Task: estimate the DFT (PBEsol) result for TiRuRhAl [F-43m, cubic].
Answer: D(E) averaged from about 0.2 eV below to about 0.2 eV above EF 0.070 states/eV per atom

Q: What does GAM give for HfTiIr4Zn2 [I-4m2, tetragonal] (+0.8% biaxial strain in the (001) plane)?
A: The D(E) averaged from about 0.4 eV below to about 0.4 eV above EF is 0.371 states/eV per atom.